Q: What does harmonic transition-state theory on RPBE//rev-vdW-DF2 give for dissociation of adsorbed HI into H* and I* on Mo(110) at an I precoverage of 6.2 nm⁻² (1.12 nm² cell)?
A: The lg(k$_{rev}$/s⁻¹) at 300 °C, site-normalised, unit coverages is -4.5.

Q: What does r2SCAN meta-GGA give for an In atom (neighbours O at 2.13, 2.15, 2.24 and 2.26 Å; H at 1.86 Å; nearest metal Zn at 3.11 Å; 1.86 Å from the defect) at interstitial H (charge -1; as H on metal; nearest metals In at 1.9 Å, Zn at 1.9 Å, In at 2.3 Å, Ga at 3.1 Å and In at 3.3 Å) in amorphous InGaZnO4 of low density (4.75 g/cm³) (remark: not checked against measurements; a learned potential made the glass; usually not the lowest form at this charge; includes a lasting rearrangement of the glass; without the cell's charged background, about 0.2 eV higher per unit of positive charge; with the core hole its sign may differ)?
A: The In 1s binding energy shift in the initial-state approximation, relative to the In mean in the pristine film is 0.80 eV and the In 1s binding energy shift in the initial-state approximation, relative to the same atom without the defect is 0.28 eV.

Task: estimate the DFT (PBEsol) result for tetragonal P42/nmc Hf$_{0.5}$Zr$_{0.5}$O$_2$ with Er substituting 6.25% of the cation sites and charge-compensating vacancies on 1.56% of the O sites (clamped to the polar phase's (111) plane at 0% biaxial strain, in its own lowest orientation, one quasi-random Hf15Zr15Er2O63 cell) (remark: the same calculation in r2SCAN+rVV10 missed its lab check).
Answer: mean static k value at fixed strain 45.3, clamped static out-of-plane κ for a fourfold axis about 55° to the film normal 43.3, lowest eigenvalue of the clamped static dielectric tensor 21.6, median principal value of the static relative permittivity tensor, constant strain 56.1 and ε$_{max}$^S (static, largest principal value) 58.1

Task: estimate the HSE06 hybrid DFT result for the point defect Bi$_{\mathrm{C}}$ in C in Fd$\bar{3}$m (remark: not converged with the cell's size; this method missed its lab check on levels).
Answer: photoluminescence linewidth at 300 K for recombination of a valence-band hole with the defect in charge state 0 0.47 eV

Task: estimate the RPBE//rev-vdW-DF2 result for AlClI$_2$(ads) → AlI$_2$(ads) + Cl(ads) on RhAl(110) with mixed Al/Rh termination (remark: the saddle has no imaginary mode on a rigid slab).
Answer: transition-state energy relative to the gas-phase reactant -1.21 eV

Task: estimate the r2SCAN meta-GGA result for heavily gallium-doped Si$_3$Ge (P-4m2) with 4.17% silicon-site substitution (1.5×10²¹ cm⁻³) (ordered alloy, periodic array of neutral dopants, site beside 2 Si and 2 Ge, at the undoped r2SCAN lattice, site symmetry mm2, no spin-orbit coupling) (remark: not checked against measurements; another form is close in energy, and other methods may prefer it).
Answer: change in VBM energy due to doping, with the host atom cores as reference 0.202 eV, unfolded spectral weight of the valence band maximum 94 %, Ga character of the VBM 6.7 %, ΔE$_C$ on doping (host-core aligned) 0.111 eV, unfolded spectral weight of the conduction band minimum 98 % and gallium character of the conduction band edge 2.7 %

Task: estimate the PBEsol + Landauer transport result for P at the Σ11 (113)[1$\bar{1}$0] symmetric tilt grain boundary in fcc Ir (substituting for Ir, 2.72 solute atoms per nm²) (remark: the same calculation in r2SCAN missed its lab check on pure metals' clean boundaries; the solute changed the boundary's structure; may not be converged).
Answer: segregation-induced change in GB specific resistance 0.185 fΩ m², area-specific resistance 0.463 fΩ m², mean electron reflectance 48.7 % and Landauer conductance divided by cross-sectional area 1.051 ×10¹⁵ S/m²

Task: estimate the r2SCAN meta-GGA result for the point defect Va$_{\mathrm{O}}$ in rutile SnO$_2$ (charge +2) (remark: such values missed their lab check).
Answer: initial-state O 1s core-level binding energy shift relative to the pristine crystal for an atom 2.5 Å from the defect center 1.44 eV, initial-state O 1s core-level binding energy shift relative to the pristine crystal, averaged over 4 atoms at 2.8 Å from the defect center (lower value of 2 inequivalent site types at that distance) 0.96 eV, initial-state O 1s core-level binding energy shift relative to the pristine crystal, averaged over 2 atoms at 2.8 Å from the defect center (higher value of 2 inequivalent site types at that distance) 0.99 eV, O 1s ΔBE (initial state, defective minus perfect crystal, 2-atom average at 2.9 Å from the defect center) 0.92 eV, O 1s ΔBE (initial state, defective minus perfect crystal, 2-atom average at 3.2 Å from the defect center) 0.76 eV and initial-state ΔE$_B$(O 1s), defective minus perfect crystal, for a single atom 3.5 Å from the defect centre (lower signed value of 2 site types there) 0.52 eV

Task: estimate the ωB97X-D3(BJ) result for gaseous InCl(NEtMe) (name: chloro(ethylmethylamido)indium).
Answer: In–Cl interatomic distance 2.462 Å, In–N interatomic distance 2.714 Å and θ(Cl–In–N) 76 deg

Q: What does r2SCAN+rVV10 give for one HF molecule in amorphous-phase Si$_4$O$_5$N$_2$ (at one cell's lowest site, centred 2.57 Å from the nearest atom of the undisturbed glass, closest contact H to O 1.63 Å) (remark: not checked against measurements; a learned potential made the glass; for the intact gas, which may also react with the glass)?
A: The incorporation energy E$_{inc}$ (free-gas reference, negative means bound) is -0.59 eV and the ZPE correction to the solution energy is 0.08 eV.

Task: estimate the RPBE on rescaled r2SCAN geometries result for a freestanding (111) thin film (t = 3.06 nm) of titanium nitride (TiN) in Fm$\bar{3}$m (25 atomic layers, both faces Ti-terminated).
Answer: highest atom-resolved magnetic moment 0.43 μ_B, minimum atomic magnetic moment m$_{min}$ (negative when opposite to the largest moment) -0.08 μ_B and net magnetic moment per 25-atom cell (sum of atomic moments) 0.70 μ_B

Q: What does ωB97M-V/SMD//B3LYP-D4 with 12 explicit outer waters plus a DLPNO-CCSD(T) correction found without them give for the aqueous equilibrium [GeCl3(OH)2]⁻ + Cl⁻ + H⁺ ⇌ [GeCl4(OH)(H2O)]⁻ (remark: not checked against measurements, and ωB97M-V/SMD's mean absolute error on binding constants is 1.8 log units)?
A: The logarithm of the equilibrium constant (log_10 K) at 25 °C is -4.9.

Q: What does DFT (PBEsol) give for RP Ba$_2$ZrO$_4$ ((001) film at -2% biaxial strain, space group I4/mmm) (remark: not checked against measurements; its symmetry isn't settled; a negative frequency is imaginary)?
A: The lowest zone-center optical phonon frequency of the 28-atom cell without LO-TO splitting is -11 cm⁻¹ and the maximum optical phonon frequency at Γ (28-atom cell, LO–TO splitting neglected) is 840 cm⁻¹.

Q: What does r2SCAN+rVV10 give for a free-standing ZrO$_2$ slab (parent phase: polar orthorhombic Pca21, orientation: (011), cation layers: 8) (polar axis c, with 1 × (Cl⁻ added on the positive face and H⁺ added on the negative face) per 38 Å² cell) (remark: not checked against measurements)?
A: The surface stress along the 5.27 Å cell edge (tensile positive) is -0.11 N/m, the surface stress perpendicular to the 5.27 Å cell edge (tensile positive) is 3.71 N/m and the absolute shear surface stress along the 5.27 Å lattice vector is 0.08 N/m.

Task: estimate the rev-vdW-DF2 result for RuO(PhEt) adsorbed on Ru(10-15) (PhEt: ethylbenzene) (remark: this method missed its lab check).
Answer: energy of formation from Ru(s), CH$_4$(g), H$_2$O(g) and H$_2$(g) 4.82 eV

Task: estimate the ωB97M-V/SMD//B3LYP-D4 result for the intermediate in the aqueous cleavage of the Si-Si bond of Si(OH)3-SiH3 (a cluster model of silicon) by water (6 further explicit waters, in pure water, associative path; at this point: adduct).
Answer: bond order (Wiberg) of the Si–Si linkage to the departing fragment 0.86, q$_{IAO}$(central Si) 1.53 e and partial charge on the leaving silicon from intrinsic atomic orbital analysis 0.24 e

Q: What does r2SCAN meta-GGA give for polar orthorhombic (Pca21) HfO$_2$ ((111) film at +1% biaxial strain, uniform polarization reversal with oxygen crossing the cation planes, through Pbcm) (remark: the same calculation in r2SCAN+rVV10 missed its lab check; real films switch at far lower fields)?
A: The forward-switching intrinsic E$_c$, from the steepest gradient of the energy–polarization path is 18.7 MV/cm and the ideal coercive field from the steepest point of the switching energy profile, backward is 18.7 MV/cm.

Task: estimate the DFT (PBEsol) result for a single ruthenium atom supported on bare α-MoO$_3$(010) (unreacted with the surface) (remark: the same calculation in r2SCAN+rVV10 missed its lab check).
Answer: adatom binding energy E$_b$, free-atom reference (positive = bound) 4.77 eV

Task: estimate the RPBE//r2SCAN+rVV10 result for the etch step (*O)3Si(OH) + HF(g) + NH3(g) → (*O)2SiF(OH) + *OH + NH3(g) (HF breaking the Si-O back bond, with NH3 as the proton's relay) on α-quartz SiO2(10-10) with 7.6 vicinal silanols per nm² (1.31 nm² cell) (remark: not checked against measurements).
Answer: total adsorption energy of the two co-adsorbed reactants (negative for exothermic adsorption) -0.78 eV, ΣE(isolated products) − ΣE(isolated reactants) 1.08 eV, ΔE on going from isolated reactants to isolated products at the preferred site among those tested -0.11 eV and reaction energy ΔE$_r$ (free reactants to adsorbed products, desorption excluded) 1.00 eV

Q: What does HSE06 on r2SCAN geometries give for an O atom (bonded to 1 In and 2 Zn; 2.60 Å from the defect) at interstitial H (charge -1; as H on metal; nearest metals Zn at 1.6 Å, In at 1.9 Å, Zn at 2.7 Å, Zn at 2.8 Å and Zn at 2.8 Å) in amorphous In-Zn mixed oxide with a molar In-to-Zn ratio of 1:2 (remark: such values missed their lab check; a learned potential made the glass; the structure isn't a minimum in HSE06; usually not the lowest form at this charge)?
A: The C_Q(¹⁷O) is 3.55 MHz.

Task: estimate the rev-vdW-DF2 result for Mo(OH)* dissociation to MoO* and H* on Mo/Si-terminated t-MoSi$_2$(110) (remark: this method missed its lab check).
Answer: intrinsic activation energy of the surface step, from the adsorbed reactant 1.17 eV

Q: What does PBE0-D3(BJ)//ωB97X-D3(BJ) give for the gas-phase ion-pair formation e⁻ + Mn(allyl) → Mn⁺ + allyl⁻ + e⁻ (remark: not checked against measurements)?
A: The thermochemical onset at 0 K is 8.00 eV.

Task: estimate the PBE0-D3(BJ)/SMD//B3LYP-D4 with no outer waters result for the aqueous conversion of [NbOF(OH)3(H2O)]⁻ (distorted octahedral, singlet) to [NbOF(OH)3]⁻ (trigonal bipyramidal, singlet) (balanced by liquid water) (remark: not checked against measurements).
Answer: standard Gibbs energy change (ΔG°, 25 °C) -4.2 kJ/mol

Task: estimate the HSE06 on r2SCAN+rVV10 geometries result for the perovskite compound SrHfO$_3$ ((111) film at +2% biaxial strain, space group P21/c) (remark: not checked against measurements).
Answer: calculated band gap 5.65 eV

Task: estimate the r2SCAN+rVV10 result for the reaction O-H* + MoO2Cl2 → O-MoO2Cl* + HCl at a full inhibitor layer of acetic acid (bound by AcOH + OH* → C2H3O2* + H2O; 5.4 per nm²), less one molecule per cell, on amorphous Al$_2$O$_3$ with 7.2 OH per 100 Å² of surface (1.11 nm² cell) (remark: one patch of a glass that a learned potential made; the reference layer relaxed to a lower form; the slab has a lower form).
Answer: H–Cl distance of the forming or breaking bond in the activated complex 1.48 Å, Mo–O distance of the forming or breaking bond in the activated complex 2.05 Å, O–H distance of the forming or breaking bond in the activated complex 1.35 Å and Mo–Cl distance of the forming or breaking bond in the activated complex 2.81 Å

Task: estimate the r2SCAN+rVV10 result for cleavage fracture on (0001) planes in BN in P6$_3$/mmc (layered hexagonal structure, cut between atomic planes 3.26 Å apart, with B and N outermost on both sides).
Answer: longitudinal modulus along the plane normal 37 GPa

Q: What does rev-vdW-DF2 give for the Cu_Rh defect 4.0 Å below the Rh(110) surface (remark: this method missed its lab check on pure metals)?
A: The substitution energy of Cu for Rh relative to bulk Cu and bulk Rh is 0.30 eV and the segregation energy E$_{seg}$ with respect to the same type of site at a depth of 5.2 Å (negative if this site is favoured) is -0.01 eV.

Task: estimate the DFT-LDA result for polar o-Hf$_{0.5}$Zr$_{0.5}$O$_2$ co-doped on the cation sublattice with Ge (6.25%) and Ti (6.25%) (stress-free, one quasi-random Hf14Zr14Ge2Ti2O64 cell) (remark: not checked against measurements).
Answer: a lattice parameter 5.202 Å, lattice parameter b 4.952 Å and cell parameter c 4.991 Å

Q: What does rev-vdW-DF2 give for surface-bound SiH$_2$N(CH$_3$)$_2$ on silicon-terminated CoSi$_2$(111) (remark: this method missed its lab check)?
A: The formation energy with CH$_4$(g), NH$_3$(g), SiH$_4$(g) and H$_2$(g) as reference species is -0.14 eV.

Q: What does optB88-vdW//rev-vdW-DF2 give for the reaction Ni(iPr-amd)2(g) + 2 SiH4(g) → NiSi2(s) + 2 CH3CH(CH3)NC(CH3)NC(CH3)CH3(g) + 5 H2(g) (iPr-amd: N,N'-diisopropylacetamidinate) (remark: this method missed its lab check, putting depositions too far uphill)?
A: The ΔE$_{rxn}$ (electronic) is -0.24 eV, the reaction free energy ΔG(T = 200 °C, p$_i$ = 1 bar for each gas) is -3.29 eV, the reaction free energy ΔG(T = 300 °C, p$_i$ = 1 bar for each gas) is -3.84 eV and the reaction free energy ΔG(T = 400 °C, p$_i$ = 1 bar for each gas) is -4.39 eV.

Q: What does r2SCAN meta-GGA give for hydrogen interstitial in an amorphous Al$_2$O$_3$ capacitor stack with Pt(111) electrodes (1.1 Å from the electrode's outer plane at interface 1, 9.9×10¹³ per cm²) (remark: one site in one model)?
A: The number of electrons transferred from the defect to the electrode (Bader) is -0.03, the shortest bond distance from the H atom, to a neighboring Pt is 1.73 Å and the Bader charge of the H atom is -0.01 e.

Q: What does r2SCAN+rVV10 give for H2S adsorbed on β-Si3N4(0001) with 6.0 Cl and 6.0 NH per nm² (coverage 0.67 per nm², intact)?
A: The total Bader charge summed over the adsorbate atoms, net of nuclear charge is 0.01 e and the adsorbate-induced shift of the vacuum level is 0.06 eV.